{"formula": "HP-Bi2O3", "sg": "P31c", "case": "-0.8% biaxial strain in the (0001) plane", "xc": "GGA-PBEsol", "lowest optical-branch frequency at the BZ center (negative for an imaginary mode) [cm^-1]": 44.42, "average high-frequency dielectric constant": 7.906, "direction-averaged n(0)": 2.812, "refractive index difference n_e − n_o": 0.002, "experiment": "unstrained Bi2O3 (α (bismite), P21/c): refractive index = 2.42 (at 589 nm)"}
{"formula": "monoclinic ordered HgAs1.5P0.5", "sg": "Pc", "xc": "r²SCAN", "remark": "doubtful", "static dielectric constant κ": 19.3}
{"formula": "cubic SrNd3N", "sg": "Pm-3m", "xc": "MACE-MPA-0 (machine-learned potential)", "bulk modulus [GPa]": 48}
{"formula": "Ni6AgSb", "sg": "P-6m2", "xc": "GGA-PBEsol", "theoretical bandgap [eV]": 0.00}
{"formula": "TaRhAuMn", "sg": "I-4m2", "xc": "PBEsol+SOC", "net magnetization [μ_B/atom]": 0.00}
{"formula": "monoclinic Be2Si2P3Sb", "sg": "C2", "xc": "LDA", "heat of formation [eV per atom]": -0.24}
{"formula": "YMgGa", "sg": "P63mc", "case": "at 4 GPa", "xc": "PET-OMat-S (machine-learned potential)", "remark": "without LO-TO splitting", "maximum zone-center phonon frequency (no LO-TO splitting) [cm^-1]": 309}
{"formula": "orthorhombic Sn2CdCaO6", "sg": "Imm2", "xc": "r²SCAN", "lowest optical-branch frequency at the BZ center (negative for an imaginary mode) [cm^-1]": 61.63, "average high-frequency dielectric constant": 4.235, "direction-averaged n(0)": 2.058}